Simulation summary

Task: estimate the DFT (PBEsol) result for cubic KGa6 (space group Pm-3m) (remark: doubtful).
Answer: N(E) within ~0.2 eV of E_F 0.376 states/eV per atom

Q: What does DFT (PBEsol) give for MgPtNiIn (space group F-43m) (at 4 GPa)?
A: The N(E) within ~0.2 eV of E_F is 0.496 states/eV per atom and the avg. Fermi velocity v_F is 6.828 10⁵ m/s.

Q: What does SCAN give for cubic ZrFeRhTl (space group F-43m)?
A: The N(E) within ~0.2 eV of E_F is 0.314 states/eV per atom and the avg. Fermi velocity v_F is 2.021 10⁵ m/s.

Q: What does DFT-LDA give for 1T'-tantalum ditelluride (space group C2/m)?
A: The N(E) within ~0.2 eV of E_F is 0.391 states/eV per atom.

Task: estimate the HSE06 hybrid DFT result for Cu2AuAl (space group P4/mmm) (on the lattice of Pd2AuAl).
Answer: N(E) within ~0.2 eV of E_F 0.235 states/eV per atom and avg. Fermi velocity v_F 11.78 10⁵ m/s

Q: What does r2SCAN meta-GGA give for hexagonal Y3Pt2Au3 (space group P-62m)?
A: The N(E) within ~0.2 eV of E_F is 0.616 states/eV per atom.

Q: What does DFT (PBEsol) give for hexagonal Fe3Ir (space group P63/mmc) (+3% biaxial strain in the (0001) plane)?
A: The N(E) within ~0.2 eV of E_F is 1.299 states/eV per atom, the total energy per atom referenced to zero strain is 39.45 meV atom⁻¹ and the average in-plane stress (σ_xx + σ_yy)/2 (tensile > 0) is 18.10 GPa.

Task: estimate the DFT-LDA result for tetragonal KHg4Bi3 (space group P4/mmm).
Answer: N(E) within ~0.2 eV of E_F 0.407 states/eV per atom